Calculations on monoclinic BaNaP6 (space group Cm) (+1.12% shear strain between [001] and [010]) with PBE yield a density of states within about 0.2 eV of the Fermi energy of 0.188 states/eV per atom, an elastic strain energy of 0.097 meV/atom and a shear stress τ of 0.115 GPa.